First-principles data

At the hybrid DFT (HSE06) level, the Ta-Pb compound Ta₃Pb (P4/mmm) shows a formation energy from the elements of 0.1 eV/atom. According to DFT (r2SCAN), NaHgSbTe4 (I-4) has a formation energy from the elements of -0.2 eV/atom. According to DFT-PBEsol, MgGeN₂ (magnesium germanium nitride) (I4̄2d) has a formation energy from the elements of -0.7 eV/atom. According to DFT (r2SCAN), Ba₂GeO₄ (barium orthogermanate) (Ama2) has a formation energy from the elements of -2.7 eV/atom. At the MACE-MPA-0 (machine-learned potential) level, chalcopyrite BeGeN₂ shows a formation energy from the elements of -0.7 eV/atom. At the PBEsol+D3 level, F₂O₃Sr₄ (C2/m) shows a formation energy from the elements of -3.4 eV/atom. At the DFT (r2SCAN) level, GeSn9 (R3m) shows a formation energy from the elements of 0.0 eV/atom. At the BLYP level, the V-Mn-Co-Pd compound V₆Mn₄CoPd (I4/mmm) (remark: doubtful: it includes the strain energy of another functional's geometry) shows a formation energy from the elements of -0.1 eV/atom. At the DFT (r2SCAN) level, the Ru-Al compound RuAl₂ (I4/mmm) shows a formation energy from the elements of -0.8 eV/atom. At the PET-OMAD-S (machine-learned potential) level, Zr₂InN (zirconium indium nitride) (R3̄m) shows a formation energy from the elements of -1.2 eV/atom. According to hybrid DFT (HSE06), AsBr₂CaClPb₂ (P4/mmm) has a formation energy from the elements of -1.1 eV/atom. At the SevenNet-l3i5 (machine-learned potential) level, the Mg-Hf-Zn compound Mg₂HfZn₆ (P6/mmm) shows a formation energy from the elements of -0.2 eV/atom.